DFT results

MnP-type PdGe (Pnma), r2SCAN structure, axes b < a < c by PBEsol -> mean Fermi velocity 7.71 ×10⁵ m/s
wurtzite Ga0.75Sc0.25N with B on 4.17% of the cation sites, stress-free, one quasi-random Ga34Sc12B2N48 cell by r²SCAN+rVV10 -> effective coordination number of N 3.7, mean bond length of N 1.946 Å
Al2Cu (I4/mcm), cobalt dopant on a copper site (CoCu) by r2SCAN -> relaxation volume (192-site supercell) -3.6 Å³, distance from the defect atom to the nearest Cu atom 2.43 Å, Bader charge of the Co defect atom -3.43 e
Hg2K (Imma), r²SCAN geometry, a < b < c setting by PBEsol + Boltzmann transport with a constant relaxation time (remark: the same calculation in r2SCAN missed its lab check on Hall coefficients for a constant mean free path) -> ordinary weak-field Hall coefficient at 295 K (negative if electron-like) (field along a) -3.96 ×10⁻¹⁰ m³/C, ordinary weak-field Hall coefficient at 295 K (negative if electron-like) (field along b) -1.66 ×10⁻¹⁰ m³/C, ordinary weak-field Hall coefficient at 295 K (negative if electron-like) (field along c) -2.18 ×10⁻¹⁰ m³/C, ordinary weak-field Hall coefficient at 295 K (negative if electron-like) (averaged over directions) -2.60 ×10⁻¹⁰ m³/C